Calculated properties

When Ag (space group Fm-3m) is calculated with GGA-PBEsol, the bulk modulus is 119 GPa. In experiments on it, the bulk modulus is 100.7 GPa (298 K, isothermal).
We ran GGA-PBEsol on antiperovskite CInLa3 and found that its bulk modulus is 63 GPa.
We ran SevenNet-0 (machine-learned potential) on La2O6PbZr (space group R-3) and found that its bulk modulus is 89 GPa.
We ran MACE-MPA-0 (machine-learned potential) on AlGa5N6 (space group R3) and found that its bulk modulus is 159 GPa.